MS2 gives hexagonal PdIr (P-6m2) ((3,3) superlattice) (remark: doubtful: it includes the strain energy of another functional's geometry) a formation energy per atom of 0.1 eV per atom.

mBJ predicts that tetragonal ordered Mg₀.₅Zn₀.₅Te (P-4m2) has a CBM effective mass of 0.22 m_0.

PW91 predicts that tetragonal TiWCo₄Al₂ (P4/mmm) ((1,1) superlattice) has an electronic DOS in a window of about ±0.4 eV centered on the Fermi energy of 0.673 states/eV per atom, a spin polarization near the Fermi level of 38.12 % and a highest spin moment of any atom of 0.948 μB.

vdW-DF-cx predicts that Zn3Cd3S2Se2Te2 (Pm) (1 + 1 superlattice) has a theoretical energy band gap of 0.6 eV.

SevenNet-l3i5 (machine-learned potential) gives tetragonal NaLaTiSnO₆ (P4mm) ((1,1) superlattice) a highest phonon frequency at q = 0 for the cell used in the calculation of 744.7 cm-1.

DFT (LDA) gives a free-standing 2D crystal of GeSb₂S₄ (remark: doubtful: it includes the strain energy of another functional's geometry) a formation energy per atom of -0.3 eV per atom.

HSEsol predicts that cubic BaSrMnWO₆ (F-43m) ((1,1) superlattice) has a net magnetization of 0.5 μB per atom.

DFT-PBE gives body-centered tetragonal Sn (I4/mmm) a bulk resistivity × MFP, c direction of 6.858 10⁻¹⁶ Ω m².

SCAN gives Al2AsP (Pmmm) (3 + 3 superlattice) (remark: doubtful: it includes the strain energy of another functional's geometry) a formation energy per atom of -0.3 eV per atom.

MACE-MPA-0 (machine-learned potential) gives monoclinic ordered Cs₀.₅Rb₀.₅CaYTe₃ (C2/m) ((2,2) superlattice) a formation energy per atom of -1.4 eV per atom.

TPSS predicts that hexagonal Pb₂CSn (P6₃mc) has an electronic DOS in a window of about ±0.4 eV centered on the Fermi energy of 0.524 states/eV per atom.

LAK gives rhombohedral HfTiCO (R3m) an electronic DOS in a window of about ±0.4 eV centered on the Fermi energy of 0.350 states/eV per atom.

DFT (r2SCAN) predicts that orthorhombic ordered NiGe₀.₅Si₀.₅ (Pmm2) has an electronic DOS in a window of about ±0.4 eV centered on the Fermi energy of 0.293 states/eV per atom.

DFT (r2SCAN) gives trigonal WSeS (P-3m1) ((2,2) superlattice) a CBM effective mass of 0.49 m_0.

DFT-PBEsol predicts that trigonal ordered PdNiSe₀.₅S₀.₅Te (P3m1) ((2,2) superlattice) has an electronic DOS in a window of about ±0.4 eV centered on the Fermi energy of 0.598 states/eV per atom.

rev-vdW-DF2 predicts that a free-standing 2D crystal of CoI₂ (bilayer, 180° twist, I on top of I) has an electronic DOS in a window of about ±0.2 eV centered on the Fermi energy of 0.805 states/eV per atom, a spin polarization near the Fermi level of 98.33 %, a highest spin moment of any atom of 0.902 μB and a bilayer E_bind per unit area of 0.210 J/m^2.

r2SCAN+D3(BJ) predicts that a sheet of GaCBr (two layers, parallel, Br over Ga) (remark: doubtful) has an electronic DOS in a window of about ±0.2 eV centered on the Fermi energy of 0.126 states/eV per atom.

optB88-vdW predicts that a free-standing 2D crystal of BiSbSTe₂ (parallel bilayer, Te-on-Sb stacking) (remark: doubtful) has an ionization potential of 5.1 eV.

DFT-PBEsol predicts that tetragonal ordered Cd₂Mg₀.₅Zn₀.₅N₂ (P4/mmm) ((1,1) superlattice) has a mean atomic volume of 15 Å3/atom.

rVV10 gives a free-standing 2D crystal of SnBiSbTe₄ (bilayer, parallel stacking, Te above subsurface Te) a bilayer E_bind per unit area of 0.420 J/m^2.

DFT-PBEsol gives hexagonal CoFe (P-6m2) an electronic DOS in a window of about ±0.4 eV centered on the Fermi energy of 1.789 states/eV per atom.

DFT-PBE predicts that monoclinic Cd₂Hg₂Zn₂Se₃S₃ (Pm) ((1,1) superlattice) has a mean atomic volume of 26 Å3/atom.

PET-OMAD-S (machine-learned potential) predicts that trigonal HfNbCN (P3m1) has a bulk modulus B0 of 264 GPa.

DFT (r2SCAN) gives tetragonal NbW₂CrAs₂ (P4mm) (remark: doubtful: it includes the strain energy of another functional's geometry) a formation energy per atom of 0.0 eV per atom.